Co<sub>5</sub>Fe<sub>4</sub>(110) in I4/mmm / DFT (r2SCAN) / electron work function: 4.86 eV
Zn<sub>3</sub>Gd(021) in Pnma / DFT (r2SCAN) / electron work function: 4.29 eV
full-Heusler GaTaFe<sub>2</sub>(210) / DFT (r2SCAN) / electron work function: 4.17 eV
La3Sn in Pm-3m, (211) surface / r²SCAN+rVV10 / electron work function: 2.97 eV
Heusler InTiNi<sub>2</sub>(331), no spin / DFT (PBEsol) / electron work function: 4.07 eV
AlTiCu<sub>2</sub>(331) in Fm-3m / DFT (r2SCAN) / electron work function: 4.09 eV
Sn<sub>4</sub>Cu<sub>9</sub>Ca(001) in I4/mcm / DFT (r2SCAN) / electron work function: 3.74 eV
hafnium digermanide(001) in Cmcm / r²SCAN+rVV10 / electron work function: 4.30 eV
In<sub>3</sub>Ce(111) in Pm-3m / DFT (r2SCAN) / electron work function: 3.67 eV
Eu2VO4 in I4/mmm, (100) surface / DFT (r2SCAN) / electron work function: 2.28 eV
Sc3GeSe2 in Immm, (010) surface / DFT (r2SCAN) / electron work function: 3.32 eV
Pd<sub>5</sub>BaAs<sub>2</sub>(110) in Immm / RPBE / electron work function: 3.26 eV